Simulation summary

When a Br atom (in Br3Ti; bonded to Ti) of reacted TiBr4 (split into Br3Ti (on Co and Si) and Br (on Co and Si)) on CoSi2(111) without adsorbates, its outer trilayer consisting of one Co plane between two Si planes (θ = 0.91 nm⁻²) is calculated with PBEsol ΔSCF on r2SCAN+rVV10 geometries (remark: its lab check passed, but had no case like this; other products may be lower), the Br 3d5/2 core-level binding energy (CLBE, Fermi-level reference, aligned to one measured peak) is 68.19 eV.
We ran PBEsol ΔSCF on r2SCAN+rVV10 geometries on a Br atom (bonded to Si of the surface) of reacted HBr (split into Br (on Si) and H (on Si)) on bare Si(111), with adatoms and rest atoms (2×2) (coverage 0.65 per nm²) (remark: its lab check passed, but had no case like this; the real surface's full reconstruction is left out; other products may be lower) and found that its BE(Br 3d5/2) relative to E_vac of the surface prior to adsorption (single-line experimental calibration) is 73.89 eV.
When an added Br atom (bonded to 1 Si at 2.20 Å; 3.1 Å into the amorphous Si3N4 from the interface) at a Si dangling bond (backed by three N) with added Br (charge 0; 2.6 Å into the amorphous Si3N4 from the interface) in a stack of SiO2 on Si3N4 is calculated with HSE06 ΔSCF (remark: atoms' shifts narrowly missed their lab check; one small model of the interface), the Br 3d5/2 BE vs. amorphous Si3N4 VBM (calibrated to one measured line) is 68.27 eV.
We ran r2SCAN ΔSCF on HSE06 geometries on an added Br atom (bonded to 1 Si at 2.23 Å; 1.5 Å into the amorphous SiO2 from the Si0.75Ge0.25/SiO2 interface at the channel's lower face) at a Si dangling bond (backed by two Ge and one O) with added Br (charge 0; 0.6 Å into the amorphous SiO2 from the Si0.75Ge0.25/SiO2 interface at the channel's lower face) in a stack of HfO2/SiO2 dielectric stack on the (001) surface of Si0.75Ge0.25 constrained in plane to the Si lattice constant (remark: atoms' shifts narrowly missed their lab check; one small model of the interface; the alloy is an ordered stand-in) and found that its Br 3d5/2 BE referenced to the Si0.75Ge0.25 VBM (calibrated to a single experimental peak) is 69.43 eV.
When a Br atom (in Br3Si; bonded to Si) of reacted SiBr4 (split into Br3Si (on Hf and O) and Br (on Hf)) on (-111)-oriented monoclinic HfO2 after surface hydroxylation (2.3 × 10¹⁴ terminal and 2.3 × 10¹⁴ bridging OH groups/cm²) (θ = 0.76 nm⁻²) is calculated with PBEsol ΔSCF on r2SCAN+rVV10 geometries (remark: its lab check passed, but had no case like this; other products may be lower), the BE(Br 3d5/2) relative to E_vac of the surface prior to adsorption (single-line experimental calibration) is 73.92 eV.